Calculated properties

a-SiO2 with an OH site density of 4.1 sites/nm², reaction O-H* + Al(iBu)3 → O-Al(iBu)2* + isobutane (Al(iBu)3 = triisobutylaluminium) at a full inhibitor layer of (dimethylamino)trimethylsilane (bound by SiMe3(NMe2) + H* → SiC3H9* + C2H7N; 2.8 per nm²), lateral cell area: 1.45 nm²
functional: r²SCAN+rVV10
remark: one patch of a glass that a learned potential made; the slab has a lower form
d_TS(H–C), reacting atoms: 1.56 angstrom
d_TS(Al–O), reacting atoms: 1.97 angstrom
d_TS(O–H), reacting atoms: 1.17 angstrom
d_TS(Al–C), reacting atoms: 2.09 angstrom